gas-phase dissociation SiPhF3⁺ → SiPhF2 + F⁺ | ωB97M-V//ωB97X-D3(BJ) (remark: not checked against measurements) | ΔE of dissociation at 0 K 15.01 eV